First-principles data

wurtzite gallium mononitride (No. 186), defect pair of Li in an interstitial position and Ga-site Be, charge 0, atom: Be with 4 N at 1.70 to 1.97 Å and 1 Li at 2.10 Å, part of the defect; r²SCAN ΔSCF (remark: such values missed their lab check, which had only other elements); Be 1s binding energy minus that of beryllium substituting for gallium in charge state -1: 0.69 eV
Si(GeH₃)(OH)₂-GeH₃ (SiGe cluster model) + F⁻ at TS1 of aqueous Si-Ge bond cleavage, 1 further explicit water, etchant at 1 mol/L, associative path; at this point: Si-F forms; B3LYP-D4/C-PCM; d(Si–Ge) for the bond to the leaving group: 2.391 Å; imag. freq. (abs. value): 89 1/cm; r(Si–F, forming): 2.405 Å; angle between the incoming and leaving groups at the reaction center: 77 degrees
aqueous conversion of [Ce(C2H3O2)3(H2O)4] (distorted tricapped trigonal prismatic, doublet, ligand bound by 5 carboxyl O) to [Ce(C2H3O2)3(H2O)5] (square antiprismatic, doublet, ligand bound by 3 carboxyl O), balanced by liquid water; ligand, in any protonation state: acetate; r²SCAN-D4/SMD//B3LYP-D4 with no outer waters (remark: not checked against measurements; Ce's f orbital was held fixed, which can move it by several kJ/mol); ΔG° at 25 °C: 6.5 kJ/mol
subsurface interstitial S under the Ni-terminated δ-Ni₂Si(100) surface, a, b, c labelled so that b < a < c, 1.9 S atoms per square nanometre, most stable site no deeper than 2.15 Å; rev-vdW-DF2 (remark: a host atom moved far off its site); maximum displacement of the host atoms: 1.38 Å; host strain energy E_strain: 1.48 eV
Ge4Se3S (P-1), Sb on Se's site, an ordered alloy, on the 2i site with 3 Ge neighbours at a mean 2.57 Å; DFT-HSE06 (remark: a further charge may be stable; not checked against measurements); upper limit of the stable charge-state range: 0.00 e; lowest thermodynamically stable charge state: -1 e
InGaZnO₄ in the amorphous phase, O atom (of a hydroxyl; neighbours In at 2.05 Å (which has 6 O), In at 2.12 Å (6 O); H at 0.978 Å; 0.98 Å from the defect) at interstitial H (charge +1; as a hydroxyl; nearest metals Ga at 2.3 Å, In at 2.5 Å, Zn at 2.5 Å, In at 2.8 Å and In at 3.4 Å); DFT-r2SCAN (remark: not checked against measurements; a learned potential made the glass; includes a lasting rearrangement of the glass; without the cell's charged background, about 0.2 eV higher per unit of positive charge; with the core hole its sign may differ); initial-state O 1s binding energy relative to the average for oxygen in the defect-free film: -0.13 eV; O 1s binding energy shift in the initial-state approximation, relative to the same atom without the defect: 0.02 eV
O vacancy near the interface of SiO₂ on the (0001) and (000-1) faces of 4H-SiC, 3.1 Å into the amorphous SiO2 from interface 1, the Si face, (0001), of 4H-SiC against SiO2, total charge 0, reaction: Si-Si + a free H atom → Si• + H-Si, or a bridge of H; LC-ωPBE (remark: one path at one site in one model; the reactants have a lower arrangement; not checked against measurements); initial-state energy referenced to the neutral site and a free hydrogen atom: 0.37 eV
gas-phase reaction MgCp(OtBu) → MgCp + OtBu; a collision-limit estimate on PBE0-D3(BJ) (remark: not checked against measurements); upper limit of log10 k∞ (k∞ in s⁻¹) at 200 °C: -23.7; upper limit of log10 k∞ (k∞ in s⁻¹) at 300 °C: -16.4; upper limit of log10 k∞ (k∞ in s⁻¹) at 400 °C: -11.2
interstitial H near the interface of Al2O3 on Si(001), 3.7 Å into the Si from interface 1, the upper (001) face of Si against Al2O3, bonded to 2 Si at charge +1, bonded to 1 Si at charge -1; DFT-HSE06 (remark: one site in one model; this method missed its lab check); (0/-1) charge transition level above the Si VBM: 0.81 eV; (0/-1) charge transition level below the CBM of Si: 0.32 eV; (0/-1) charge transition level above the a-Al₂O₃ VBM: 3.01 eV; depth of the (0/-1) defect level below the conduction band edge of amorphous Al₂O₃: 2.43 eV
pristine (110) facet of Ta, ordered monolayer of the carboxylic acid C19H38O2 (R-COOH → RCOO* + ½ H2, R = octadecyl), 2-molecule cell, 5.21 molecules/nm²; rev-vdW-DF2 (remark: this kind of calculation missed its lab check; such changes were mostly too negative; a carboxylate has bent over, and binds through its carbon too); change in work function after coating (Δφ): -1.37 eV
ClF3 adsorbed on chlorinated monoclinic HfO2(-111), with 2.3 terminal Cl and 6.9 bridging Cl per nm², coverage 0.76 per nm², reacted: split into F2Cl2 (with Cl from the surface, on Hf) and F (on Hf), 1 Cl-F bond opened; HSE06-D3//r²SCAN+rVV10 (remark: not checked against measurements; other products may be lower); ΔE_ads, reactive, from the gas phase (exothermic < 0): -1.24 eV
NiCl₂ adsorbed on Si-terminated NiSi₂(111) precovered with 6.1 I per nm², periodic surface cell of 1.15 square nanometres; RPBE//rev-vdW-DF2 (remark: the same calculation in rev-vdW-DF2 missed its lab check on clean surfaces; a bond is so stretched that an adsorbate may be little more than its pieces; it may split as it lands); ΔE_ads relative to the clean surface (positive = weaker adsorption): 0.73 eV
splitting of surface-bound HCOOH into surface-bound COOH and H on the ruthenium (0001) surface already carrying 1.3 cyclopentadienyl ligands per square nanometer, periodic surface cell of 1.59 square nanometres; harmonic transition-state theory on r²SCAN+rVV10//rev-vdW-DF2 (remark: the same calculation in rev-vdW-DF2 missed its lab check on clean surfaces' barriers); log10 k_fwd (s⁻¹) at 200 °C: 12.3; log10 k_fwd (s⁻¹) at 300 °C: 12.3; log10 k_fwd (s⁻¹) at 400 °C: 12.4; log10 of the reverse rate constant in s⁻¹ at 300 °C, per site at unit coverages: 3.7
bare rutile-phase TiO₂ (110) substrate, adsorbed product of the step NH3 → NH2* + H* (NH3 dissociates at a bond to H), adsorption density 0.87 nm⁻²; r²SCAN on r²SCAN+rVV10 geometries (remark: the product may have lower forms); change in vacuum level on adsorption (after minus before): -0.60 eV
HfSiO4 (I41/amd), F on O's site next to a vacancy of Si, charge -3, atom: Hf with 7 O at 1.97 to 2.41 Å and 1 F at 2.21 Å, 2.2 Å from the defect; HSE06 ΔSCF on r²SCAN geometries (remark: such values missed their lab check, which had only other elements; the frozen core may make Hf's shifts 10 to 20% too large); E_B(Hf 4f) − E_B(Hf 4f, perfect crystal): -1.23 eV
a free-standing (210) film of 8 cation layers cut from antipolar orthorhombic (Pbca) ZrO2, indexed on a 10.1 × 5.3 × 5.1 Å cell, with 6 H2O taken up on each face per 74 Å² cell; r²SCAN+rVV10 (remark: the same calculation in HSE06 missed its lab check; sensitive to the arrangement of H; the k-mesh can miss a band edge); E_vac − E_VBM(bulk) averaged over both surfaces: 6.42 eV
Al(N(CH₃)₂)I2 adsorbed on the aluminum-terminated (110) face of D0₂₃-type ZrAl₃; RPBE//rev-vdW-DF2 (remark: the same calculation in rev-vdW-DF2 missed its lab check on binding energies; some starts fell apart, so it may be short-lived); ΔG of adsorption at 200 °C and a pressure of 10 Pa, harmonic adsorbate model: -0.02 eV; ΔG of adsorption at 300 °C and a pressure of 10 Pa, harmonic adsorbate model: 0.28 eV; ΔG of adsorption at 400 °C and a pressure of 10 Pa, harmonic adsorbate model: 0.57 eV
freestanding (001)-oriented Hf₀.₅Zr₀.₅O₂ thin film 4 cation layers thick, cut from the ferroelectric orthorhombic Pca2_1 phase, c as the polar axis, Hf layers alternating with Zr layers, each surface carrying 2 adsorbed H₂O per 26 Å²; r²SCAN+rVV10 (remark: not checked against measurements; includes the effect of the field from its faces' net charge; it may have no barrier to the lower form; only metastable); half the slab's total excess 2D stress along the 5.04 Å lattice vector (tensile positive): -2.53 N/m; excess stress per surface transverse to the 5.04 Å cell edge (positive values tensile): -2.25 N/m; absolute excess shear stress per surface along the 5.04 Å lattice vector: 0.04 N/m
amorphous Ga-Zn oxide (Ga:Zn = 2:1), Ga atom (bonded to 4 O; 3.99 Å from the defect) at interstitial H (charge -1; as a hydroxyl; nearest metals Zn at 2.3 Å, Ga at 2.4 Å, Ga at 2.5 Å, Zn at 2.6 Å and Ga at 3.3 Å); HSE06 on r²SCAN geometries (remark: such values missed their lab check; a learned potential made the glass; it may ionize in a larger cell; metals trap two of the electrons); ⁷¹Ga NMR quadrupolar coupling parameter C_Q: -11.4 MHz
SiC (carborundum) (No. 216), Ni substituting for Si at the Si core of a 90° Shockley partial, Burgers vector 1/6⟨112⟩, line along ⟨110⟩, glide plane (111), core structure: glide set, with the double-period reconstruction, one defect per 12.3 Å of line; HSE06 on r²SCAN geometries (remark: the same calculation in r2SCAN missed its lab check in Si); defect–dislocation binding energy at E_F = E_V + 0.64 eV, positive for attraction: 3.24 eV; defect–dislocation binding energy at E_F = E_V + 2.23 eV, positive for attraction: 1.91 eV
Sc(Me-amd)Cp2 adsorbed on Al/Sc-terminated Al3Sc(111) precovered with 6.9 CH3 per nm², 2.03 nm² cell, Me-amd: N,N'-dimethylacetamidinate; r²SCAN+rVV10//rev-vdW-DF2 (remark: the same calculation in rev-vdW-DF2 missed its lab check on clean surfaces; it binds differently on the clean surface); ΔE_ads relative to the clean surface (positive = weaker adsorption): 0.57 eV
H₃PO₄-mediated Zr–O bond scission in the ZrO₂ model cluster Zr(OH)₂F-OZr(OH)₃ in water, 3 added explicit waters, c(etchant) = 1 mol/L, via initial addition of the new group to the metal; r²SCAN-D4/SMD//B3LYP-D4 (remark: this method missed its lab check; includes the metal's uptake of water; the metal may hold too few waters; forms with a further bridge, which can be much lower, were left out); free energy of the product complex with respect to the isolated reactants at 25 °C: -109.1 kJ/mol
fourth transition state in the aqueous cleavage of the Si-N bond of Si(NH2)2(OH)-NHSiH3 (a cluster model of silicon nitride) by water, 6 further explicit waters, in pure water, associative path; at this point: H transfer; ωB97M-V/SMD//B3LYP-D4; Si(central)–N(leaving) Wiberg index: 0.53; IAO charge on the central Si atom: 1.76 e; net atomic charge of the leaving N from IAO population analysis: -1.04 e
quartz (silicon(IV) oxide) (No. 154), defect pair of Li in an interstitial position and O-site N, M_tot = 1 μ_B at q = -1, M_tot = 0 μ_B at q = -2, metastable state at q = -2; DFT-HSE06 (remark: one charge is never the lowest (negative U); the pair isn't bound at some charges; such barriers missed their lab check, and real ones can be far lower); classical barrier to electron trapping by the defect in charge state -1, from configuration-coordinate curves: 0.39 eV